Simulation summary

| formula | space group | case | theory | result |
|---|---|---|---|---|
| La2IrO5 | I-4 | - | r²SCAN | cell parameter a 9.106 Å; c lattice constant 5.753 Å |
| fluorite-type cobalt disilicide | Fm-3m | Cd_{Si} defect, 25% Cd-doped | r²SCAN | cell parameter a 5.546 Å; average distance from the dopant site to its 4 nearest neighbors 2.518 Å; per-atom volume change ΔV/V0 13.56 % |
| Mn3IrPt11Ga | P4mm | - | r²SCAN | cell parameter a 3.892 Å; c lattice constant 15.67 Å |
| Ca3N2 | C2/m | Si substituting for N (site 2 of 3), 1 in 12 | HSE06 | cell parameter a 14.55 Å; b-axis lattice constant 3.965 Å; c lattice constant 10.07 Å; average distance from the dopant site to its 7 nearest neighbors 2.951 Å; per-atom volume change ΔV/V0 10.99 % |
| BaCF | C2/m | - | HSE06 | cell parameter a 7.712 Å; b-axis lattice constant 4.387 Å; c lattice constant 7.665 Å; crystallographic density Dx 4.325 g/cm³; average nearest-neighbour interatomic distance 2.187 Å; lattice parameter β (conventional cell) 94.55 degrees |
| In2Ga4BP7 | Cm | Pb_{In} defect (site 2 of 2), substitution level 1/4 | r²SCAN | cell parameter a 27.86 Å; b-axis lattice constant 3.836 Å; c lattice constant 5.492 Å; average distance from the dopant site to its 4 nearest neighbors 2.654 Å; per-atom volume change ΔV/V0 1.340 % |
| MoAl4 | Cm | Cu_{Mo} defect (10-fold site), substitution level 1/6 | r²SCAN | cell parameter a 5.213 Å; b-axis lattice constant 17.72 Å; c lattice constant 5.137 Å; average distance from the dopant site to its 10 nearest neighbors 2.661 Å; per-atom volume change ΔV/V0 -1.237 % |
| In4PAs3 | P222_1 | Te_{As} defect (site 3 of 3), substitution level 1/12 | r²SCAN | cell parameter a 6.113 Å; b-axis lattice constant 12.20 Å; c lattice constant 6.116 Å; average distance from the dopant site to its 4 nearest neighbors 2.895 Å; per-atom volume change ΔV/V0 2.643 % |
| IrBi3O7 | Cmcm | - | PBEsol | cell parameter a 7.675 Å; b-axis lattice constant 10.67 Å; c lattice constant 7.467 Å |
| FeSeS | P2_1/c | Cl_{S} defect, substitution level 1/8 | r²SCAN | cell parameter a 5.825 Å; b-axis lattice constant 5.605 Å; c lattice constant 5.816 Å; average distance from the dopant site to its 4 nearest neighbors 2.401 Å; per-atom volume change ΔV/V0 1.548 % |
| RbInAs | C2/m | Pb_{In} defect, substitution level 1/12 | r²SCAN | cell parameter a 11.41 Å; b-axis lattice constant 4.475 Å; c lattice constant 8.095 Å; average distance from the dopant site to its 4 nearest neighbors 2.937 Å; per-atom volume change ΔV/V0 1.481 % |
| cubic Laves phase lanthanum dialuminide | - | In_{Al} defect, substitution level 1/16 | r²SCAN | cell parameter a 8.170 Å; average distance from the dopant site to its 6 nearest neighbors 2.950 Å; per-atom volume change ΔV/V0 1.421 % |